r2SCAN+rVV10 predicts that Cs3Tl2I2Br5 (I4/mmm, no. 139) has an ε′(633 nm) of 4.0 and an ε″(633 nm) of 1.5. r2SCAN predicts that Sc8Ge3PSe4 (R-3m) has an ε′(633 nm) of 5.6 and an ε″(633 nm) of 15. r2SCAN predicts that Rh6Ir2Pt (C2/m, no. 12) has an ε′(633 nm) of -35 and an ε″(633 nm) of 34. r2SCAN predicts that La2Ga3Ge4 (Cmce) has an ε′(633 nm) of -3.9 and an ε″(633 nm) of 34. r2SCAN gives CrFeB (Ima2, no. 46) an ε′(633 nm) of 7.0 and an ε″(633 nm) of 28. r2SCAN gives HfZrPd4In2 (P-6m2, no. 187) an ε′(633 nm) of 11 and an ε″(633 nm) of 8.9. r2SCAN predicts that Ni4ZnIn (C2/m, no. 12) has an ε′(633 nm) of -5.4 and an ε″(633 nm) of 13. r2SCAN+rVV10 predicts that La5SnBi4 (I4/m, no. 87) has an ε′(633 nm) of 6.4 and an ε″(633 nm) of 9.0. r2SCAN gives Ca2Ni3IrSb4 (P-4m2, no. 115) an ε′(633 nm) of -2.4 and an ε″(633 nm) of 11. r2SCAN predicts that CaAg2Zn4 (I4/mmm, no. 139) has an ε′(633 nm) of -5.2 and an ε″(633 nm) of 13. r2SCAN predicts that Sc2Mg2CuAuZn2 (P-4m2) has an ε′(633 nm) of -4.9 and an ε″(633 nm) of 7.8. r2SCAN predicts that Ba2PdIn3 (Cm) has an ε′(633 nm) of -2.7 and an ε″(633 nm) of 15.